When W on C's site in C (Fd-3m) (charge 0, spin 1, about Td symmetry, nucleus: C with 4 C at 1.50 to 1.56 Å, 2.59 Å from the atom with the most spin, mean of 12 alike) is calculated with r2SCAN on HSE06 geometries, the spin-up minus spin-down electron count in the atom's Voronoi cell is 0.030 electrons. When Ru(101̄0) + 17.4 S/nm² (adsorbed on the bare surface) (0.92 nm² slab cell) is calculated with RPBE//r2SCAN+rVV10 (remark: a rebuilt layer, which a real surface needn't reach; r2SCAN+rVV10 missed its lab check on level shifts; r2SCAN+rVV10's magnetism here may be an artefact), the work function is 5.05 eV and the work function change relative to the unmodified surface is 0.48 eV. We ran r2SCAN+rVV10 on one H2O molecule in amorphous ZrSiO4 (at one cell's bottleneck, in a ring of 4 Zr, 3 Si and 7 O atoms, centred 2.29 Å from the nearest atom of the undisturbed glass, closest contact H to O 1.90 Å, at the transition state) (remark: a learned potential made the glass; for the intact gas, which may also react with the glass) and found that its total Bader charge of the molecule is -0.02 e, its length of the molecule's longest bond is 0.973 angstrom, its largest single-atom displacement of the glass network is 0.26 angstrom and its glass-network distortion energy ΔE_dist is 0.37 eV. We ran HSE06 on Bi_In in In₃AlAs₄ (No. 215) (ordered alloy) and found that its dNN(Bi–As) at q = +2 is 2.70 angstrom, its off-centre displacement of the Bi atom at charge +2 is 0.00 angstrom, its dNN(Bi–As) at q = 0 is 2.81 angstrom and its off-centre displacement of the Bi atom at charge 0 is 0.02 angstrom.